crystal	system	theory	remark	min(apc, bpc, cpc) [angstrom]	intermediate edge length of the pseudocubic cell [angstrom]	max(apc, bpc, cpc) [angstrom]
tetragonal (P42/nmc) ZrO2 with Ti on 12.5% of the cation sites	stress-free, one quasi-random Zr28Ti4O64 cell	GGA-PBEsol	not checked against measurements	5.039	5.057	5.213
P21/c-phase Hf0.5Zr0.5O2 with 3.12% of cation sites Al, 3.12% of cation sites Ga and 1.56% of O sites vacant to compensate charge	no applied stress, one SQS realization with cell contents Hf15Zr15AlGaO63	r2SCAN+rVV10	not checked against measurements	5.111	5.161	5.291
Hf0.5Zr0.5O2 with the antipolar Pbca structure	+3% biaxial strain relative to the polar phase's (111) plane, lowest-energy orientation for this phase, one Hf16Zr16O64 SQS cell	LDA	not checked against measurements	5.046	5.071	5.256
Al-doped m-HfO2 (P21/c, 12.5% cation substitution, 3.12% of O sites vacant for charge compensation, dopants filling successive cation planes normal to the polar-phase c axis)	relaxed lattice, Hf28Al4O62 simulation cell	LDA	not checked against measurements	5.041	5.059	5.235
monoclinic P21/c Hf0.5Zr0.5O2 with 18.8% cation-site Er doping and 4.69% of O sites vacant for charge compensation	no applied stress, one SQS realization with cell contents Hf13Zr13Er6O61	GGA-PBEsol	not checked against measurements	5.180	5.208	5.322
monoclinic (P21/c) Hf0.5Zr0.5O2 with Ti on 6.25% of the cation sites	clamped to the polar phase's (001) plane at +1% biaxial strain, in its own lowest orientation, one quasi-random Hf15Zr15Ti2O64 cell	GGA-PBEsol	not checked against measurements	5.064	5.215	5.286
Sc-doped Pbcn Hf0.5Zr0.5O2 (6.25 cat.% Sc) with compensating O vacancies on 1.56% of O sites	no applied stress, one SQS realization with cell contents Hf15Zr15Sc2O63	r2SCAN+rVV10	not checked against measurements	4.970	5.198	5.646
La/F co-doped HfO2 (antipolar o-phase, Pbca, 6.25% La on cation sites, 3.12% F on anion sites)	no applied stress, one SQS realization with cell contents Hf30La2O62F2	GGA-PBEsol	not checked against measurements	5.041	5.097	5.242
Ti:HfO2 in the non-polar Pbcn phase, 9.38% Ti on cation sites	no applied stress, one SQS realization with cell contents Hf29Ti3O64	r2SCAN+rVV10	not checked against measurements	4.872	5.170	5.687
Ce-doped monoclinic HfO2 (P21/c) with 12.5% of the cations substituted and the dopants clustered on neighboring sites	relaxed lattice, Hf28Ce4O64 simulation cell	r²SCAN	-	5.180	5.213	5.363
antipolar Pbca-ZrO2 with 9.38% of the host cations replaced by aluminum and 9.38% by vanadium	no applied stress, one SQS realization with cell contents Zr26Al3V3O64	GGA-PBEsol	not checked against measurements	4.972	5.049	5.202
tetragonal P42/nmc HfO2 with Gd substituting 12.5% of the cation sites and charge-compensating vacancies on 3.12% of the O sites	+2% biaxial strain relative to the polar phase's (111) plane, lowest-energy orientation for this phase, one Hf28Gd4O62 SQS cell	LDA	not checked against measurements; the tetragonal cell is distorted, and is tetragonal only on average	5.108	5.113	5.113
monoclinic P21/c HfO2 with 9.38% cation-site Ba doping and 4.69% of O sites vacant for charge compensation	no applied stress, one SQS realization with cell contents Hf29Ba3O61	LDA	not checked against measurements	5.064	5.191	5.267
antipolar Pbca-Hf0.5Zr0.5O2 with 12.5% of the host cations replaced by tellurium	no applied stress, one SQS realization with cell contents Hf14Zr14Te4O64	r²SCAN	not checked against measurements	5.074	5.114	5.289
monoclinic (P21/c) Hf0.25Zr0.75O2 with uncompensated vacancies on 3.12% of the O sites	stress-free, one quasi-random Zr24Hf8O62 cell	LDA	not checked against measurements	5.071	5.172	5.221
tetragonal P42/nmc HfO2 with La substituting 12.5% of the cation sites and charge-compensating vacancies on 3.12% of the O sites	0% biaxial strain relative to the polar phase's (111) plane, lowest-energy orientation for this phase, one Hf28La4O62 SQS cell	r2SCAN+rVV10	not checked against measurements; the tetragonal cell is distorted, and is tetragonal only on average; nearer to cubic than to tetragonal	5.134	5.152	5.184